Computed values

| compound | symmetry | case | functional | remark | energy relative to the P-3m1 order with 14% unlike pairs [meV/atom] |
|---|---|---|---|---|---|
| ordered W$_{0.5}$Mo$_{0.5}$B$_2$ | P$\bar{3}$m1 | P$\bar{3}$m1 configuration, 0% heteroatomic pairs | DFT (PBE) | doubtful: it includes the strain energy of another functional's geometry | 2.199 |